First-principles data

At the HSE06 on r2SCAN geometries level, an O atom (bonded to 2 In and 2 Zn; 3.02 Å from the defect) at an O vacancy (charge +2; the missing O was bonded to 1 Ga and 2 Zn; nearest metals Zn at 2.1 Å, Zn at 3.1 Å, Zn at 3.3 Å, Zn at 3.4 Å and In at 3.4 Å) in amorphous InGaZnO4 of low density (5.24 g/cm³) (remark: such values missed their lab check; a learned potential made the glass; includes a lasting rearrangement of the glass; the sign means little, as η is near 1) shows a quadrupole coupling C_Q of ¹⁷O of 2.55 MHz.